DFT results

crystal & space group & method & result \\
\hline
Ru(CO)3(BF4)2·3H2O & R-3 & HSE & computed minimum vertical gap between the valence and conduction bands 6.19 eV; computed band gap with SOC 6.14 eV \\
Tl3LaCe2Se6 & C2/m & r2SCAN+rVV10 & average Bader volume per Tl atom 31.9 Å3; average Bader volume per La atom 22.2 Å3; average Bader volume per Ce atom 21.5 Å3; average Bader volume per Se atom 35.6 Å3 \\
Mn(O2)F4 & P-1 & r2SCAN+rVV10 & bulk elastic modulus 24 GPa \\
Pb5S2I6 & C2/m & r2SCAN+rVV10 & barycentre of the filled part of the I 5p band referenced to the valence band edge E_v -1.57 eV \\
Nb2PdAu & Cmmm & r²SCAN & elastic constant C44 121 GPa; elastic constant C55 29.4 GPa; elastic constant C66 121 GPa \\
AlCrSnO6 & P42nm & r2SCAN+U & (ρλ)_max (worst transport axis) 324 ×10⁻¹⁶ Ω m²; transport spin polarisation 100 % \\
MgCu2Au2 & C2/m & r²SCAN & magnitude of e²qQ/h at the Cu site 5.05 MHz; highest ν_NQR(Cu) 2.81 MHz \\
CeRu4As12 & Im-3 & r²SCAN & net spin moment 0.00 μ_B/atom \\
AgCuIn2Te4 & I-4 & HSE & computed minimum vertical gap between the valence and conduction bands 0.97 eV; computed band gap with SOC 0.71 eV; computed minimum direct band gap with spin-orbit coupling 0.71 eV \\
C9H18N2O3S & P21 & r2SCAN+rVV10 & hole effective mass along b 6.6 m_0; hole effective mass at 23 degrees from the direction perpendicular to the bc plane 8.0 m_0; hole effective mass at 9° from [10−1] 10 m_0 \\
Ca2AgZn3Al4 & P-4m2 & r²SCAN & interband contribution to ε_2 at 3 eV 15; interband contribution to ε_2 at 5 eV 4.9 \\
La2Cu3AuAs4 & P-4m2 & r²SCAN & EFG V_zz (La) -0.77 ×10²¹ V/m²; EFG asymmetry parameter η at the La site 0.90; magnitude of e²qQ/h at the La site 3.83 MHz; highest ν_NQR(La) 0.749 MHz \\